DFT results

formula; symmetry; method; remark; CBM effective mass [m0]
Ca4AsSe2Cl; I4/mmm, tetragonal; r2SCAN+D3(BJ); doubtful; 0.41
Al3GaSi2O10; Pnn2, orthorhombic; r2SCAN meta-GGA; -; 0.43
Ga3AlB3N7; R3m, rhombohedral; TASK; -; 0.41
LiAlS2; I-42d, tetragonal; TASK; -; 0.43
K3RbAg2Bi2; Pm, monoclinic; DFT (PBEsol); -; 0.17
CsNaTeBr4Cl2; C2; rSCAN; -; 1.87
Mg2Pb5S4Se3; R3m, rhombohedral; BEEF-vdW; -; 0.29
BaLuO6Br; P312; r2SCAN meta-GGA; -; 0.66
LiAgGa2Te4; I-42m, tetragonal; DFT (PBEsol); doubtful; 0.08
BaPb2S3; P-3m1, trigonal; r2SCAN meta-GGA; -; 0.27
Ac4N2S3; C2/m, monoclinic; TASK; doubtful; 0.87
In2Al3As3P2; R3m, rhombohedral; r2SCAN meta-GGA; doubtful; 0.35
Pb3S2Se; Immm; OFR2; doubtful; 0.15
NaSrTlCl6; P312, trigonal; mTASK; -; 1.41
Rb2Mg2SbBi; P4mm, tetragonal; DFT (PBEsol); -; 0.09
LiN3; R-3m, rhombohedral; DFT (PBEsol); -; 1.64
Mg3Ge2CN6; C2/m, monoclinic; DFT-LDA; doubtful; 0.56
Al3BN2P2; P-4m2, tetragonal; WC; doubtful: the gap is so narrow that the bands may be inverted; 0.37
ZrTiTe4Br4; C2, monoclinic; r2SCAN+D3(BJ); -; 0.36
Mg2CdZnSe4; R3m, rhombohedral; MGGAC; -; 0.27
Cd4HgSe2Te3; Imm2, orthorhombic; AM05; doubtful: the gap is so narrow that the bands may be inverted; 0.03
SbAlSe3; R3m, rhombohedral; TASK; -; 0.35
YAgHfS4; Imma; DFT (PBEsol); -; 0.27
InGa4As5; I-4, tetragonal; DFT (PBEsol); doubtful: the gap is so narrow that the bands may be inverted; 0.01